- BaP2N4 (Ama2): r2SCAN ΔE vs. competing phases 54 meV/atom
- (N<sub>4</sub>H<sub>4</sub>)(Cl<sub>2</sub>)<sub>2</sub> (P-1): r²SCAN+rVV10 ΔE vs. competing phases 386 meV/atom
- RbAgMgI4 (I222): r²SCAN+rVV10 ΔE vs. competing phases 22 meV/atom
- MnGaSb<sub>2</sub>O<sub>6</sub> (P-1): r²SCAN+rVV10 ΔE vs. competing phases 38 meV/atom
- CsTl4BrF4 (Cmmm): r²SCAN+rVV10 ΔE vs. competing phases 32 meV/atom
- Cr<sub>3</sub>WO<sub>8</sub> (P2): r²SCAN+U ΔE vs. competing phases 16 meV/atom
- Sr4Fe4O11 (P4/mmm): r²SCAN+U ΔE vs. competing phases 17 meV/atom
- Pb<sub>3</sub>(PF<sub>6</sub>)F<sub>5</sub> (P1): r²SCAN+rVV10 ΔE vs. competing phases 0 meV/atom
- LiCuMnS<sub>2</sub> (Fdd2): r2SCAN ΔE vs. competing phases 27 meV/atom
- VReB (Cmcm): PBE ΔE vs. competing phases 24 meV/atom
- Lu<sub>2</sub>TiO<sub>5</sub> (C2/m): r2SCAN ΔE vs. competing phases 20 meV/atom
- CeIr<sub>2</sub>GaSi (P4/nmm): PBE ΔE vs. competing phases -40 meV/atom
- Ba<sub>2</sub>SrPb<sub>2</sub>O<sub>7</sub> (Cmc2<sub>1</sub>): r2SCAN ΔE vs. competing phases 23 meV/atom
- Ba3Fe2O7 (Cmce): r²SCAN+U ΔE vs. competing phases 18 meV/atom
- SCl<sub>8</sub> (P1): rev-vdW-DF2 ΔE vs. competing phases 23 meV/atom
- La<sub>2</sub>GaGe<sub>2</sub> (Amm2): r2SCAN ΔE vs. competing phases 10 meV/atom
- GaAlTe2 (Cm): r²SCAN+rVV10 ΔE vs. competing phases 7 meV/atom
- MnOCl2 (Immm): r²SCAN+rVV10 ΔE vs. competing phases 170 meV/atom
- UPt<sub>2</sub> (I4/mmm): r2SCAN ΔE vs. competing phases -45 meV/atom, electronic DOS g(E<sub>F</sub>) 0.56 per eV per atom
- Ca<sub>3</sub>Gd<sub>2</sub>Nb<sub>5</sub>N<sub>10</sub> (R-3m): r2SCAN ΔE vs. competing phases 38 meV/atom
- HfIrPt<sub>2</sub> (Cmcm): r2SCAN ΔE vs. competing phases 35 meV/atom
- K<sub>2</sub>LuTe<sub>2</sub>Cl (P6<sub>3</sub>/mmc): r²SCAN+rVV10 ΔE vs. competing phases 26 meV/atom
- AcOF (R-3m): r²SCAN+rVV10 ΔE vs. competing phases -55 meV/atom
- CsCuS (Cmcm): r²SCAN+rVV10 ΔE vs. competing phases 46 meV/atom